wolframite-type TaScO<sub>4</sub>, (11-1) face by r2SCAN meta-GGA -> surface energy σ 1.1 J/m^2
Ti2VN3 [P63/mmc], (10-11) surface by r2SCAN meta-GGA -> surface energy σ 2.1 J/m^2
Li2CuAl [F-43m], (111) surface by r2SCAN meta-GGA -> surface energy σ 0.8 J/m^2
ordered Ga<sub>0.5</sub>Al<sub>0.5</sub>P [Pmc2<sub>1</sub>], (010) face by r2SCAN meta-GGA -> surface energy σ 0.8 J/m^2
TaPaGa<sub>2</sub>Ca<sub>4</sub>O<sub>12</sub> [P-1], (011) face by r2SCAN meta-GGA -> surface energy σ 1.2 J/m^2
Zn<sub>2</sub>AlO<sub>5</sub>B [Pbam], (201) face by r2SCAN meta-GGA -> surface energy σ 1.0 J/m^2
Ti<sub>5</sub>Cu<sub>2</sub>O<sub>12</sub> [P-1], (100) face by r2SCAN+U+rVV10 -> surface energy σ 0.7 J/m^2
ordered Sn<sub>0.25</sub>Ge<sub>0.75</sub>Se<sub>2</sub>O<sub>6</sub> [P-1], (001) face by r2SCAN+rVV10 -> surface energy σ 0.8 J/m^2
VAl<sub>3</sub>O<sub>6</sub> [P-1], (011) face by r2SCAN+U -> surface energy σ 1.7 J/m^2
ordered In<sub>0.2</sub>Al<sub>0.8</sub>N [Cmc2<sub>1</sub>], (100) face by r2SCAN meta-GGA -> surface energy σ 2.2 J/m^2
ZnLi<sub>2</sub>SiS<sub>4</sub> [Pc], (010) face by r2SCAN meta-GGA -> surface energy σ 0.4 J/m^2
AcRaS<sub>2</sub> [I4<sub>1</sub>/amd], (101) face by r2SCAN meta-GGA -> surface energy σ 0.6 J/m^2
Sc8Ag4Ga3Sn [Pm-3m], (221) surface by DFT (PBEsol) -> surface energy σ 1.4 J/m^2
Pt3Cd [Pm-3m], (211) surface by r2SCAN meta-GGA -> surface energy σ 1.6 J/m^2
BaK<sub>2</sub>B<sub>3</sub>CN<sub>2</sub> [C2], (001) face by r2SCAN+rVV10 -> surface energy σ 0.3 J/m^2
Ru<sub>2</sub>TaZr [P4/mmm], (211) face by r2SCAN meta-GGA -> surface energy σ 2.2 J/m^2